Simulation summary

ordered Ti₀.₅Zr₀.₅C in R3̄m by SCAN -> calculated bandgap energy 0.00 eV
antifluorite dimagnesium carbide, -2.4% uniaxial deformation along [001] by PBE0@PBE -> calculated bandgap energy 1.94 eV
ordered Hf₀.₅Zr₀.₅O₂ in P4̄m2, -1% uniaxial deformation along [001] by GW (G0W0 from LDA) -> calculated bandgap energy 6.01 eV
TiBiFe2O6 in R3, -1.5% uniaxial strain along [0001] by PBE (remark: not the ground state) -> calculated bandgap energy 0.00 eV
ordered Ge₀.₉Si₀.₁ in R3m by GFN1-xTB (tight binding) (remark: doubtful: the gap is so narrow that the bands may be crossed or inverted) -> calculated bandgap energy 0.06 eV
Al₂LaKAs₂ in Pm by HSE06@PBE (remark: doubtful: the step to a band edge, which was taken from another method's bands, may not hold here) -> calculated bandgap energy 0.43 eV
copper indium diselenide in P4̄m2 by SCAN -> calculated bandgap energy 0.00 eV; vs experimental value: CuInSe2 (I-42d): band gap 1.04 eV (298 K)
orthorhombic perovskite lanthanum chromium oxide by PBE0 (remark: not the ground state) -> calculated bandgap energy 4.39 eV; vs experimental value: optical gap 3.4 eV (orthorhombic, optical measurement)
ReW₂O₉ in Cmmm by r2SCAN -> calculated bandgap energy 0.00 eV
indium monosulfide, isolated sheet by HSE06@PBE -> calculated bandgap energy 2.81 eV
sodium bromide in Pm3̄m, lattice parameters set to NaCl values by HSE06@PBE -> calculated bandgap energy 4.49 eV; vs experimental value: unstrained NaBr (rock-salt, Fm-3m): band gap 7.5 eV (approximate)
ordered Hf₀.₅Ti₀.₅O₂ in Pc by PBE -> calculated bandgap energy 2.83 eV; vs experimental value: Hf0.5Ti0.5O2 (orthorhombic, Pbcn): optical gap 3.42 eV (film, as deposited, indirect allowed transition, XPS Hf:Ti 0.48:0.52, optical absorption)
rock-salt ZnO in Fm-3m by GW (G0W0 from PBE) -> calculated bandgap energy 2.13 eV; vs experimental value: ZnO (hexagonal): band gap 3.3 eV (298 K, direct, approximate)
Al₂NP in R3m, +1% uniaxial deformation along [11̄00] by HSE06 -> calculated bandgap energy 0.26 eV
SnInSc in F4̄3m by LDA (VWN) -> calculated bandgap energy 0.00 eV
Heusler VNi2Sn in Fm-3m by TPSS (remark: not the ground state) -> calculated bandgap energy 0.00 eV